DFT results

Formula, System, Method, Remark, Result
free-standing (01-11) film of 6 cation layers cut from hexagonal (P-3m1) La2O3, "5 H₂O adsorbed per side per 55 Å², (2×1) surface unit cell, indices of the 3.9 × 3.9 × 6.1 Å bulk cell", PBEsol on r²SCAN+rVV10 geometries, not checked against measurements, energy relative to the bulk hexagonal (P-3m1) phase and free H2O at 0 K -230.6 meV per cation
Mo_ad on free-standing ML 2H-MoS₂ at 2% tensile biaxial strain, -, dielectric-dependent range-separated hybrid r²SCAN, -, stable charge state at midgap Fermi level 1 e; most positive stable charge state 1 e; q_min (stable charge states) -1 e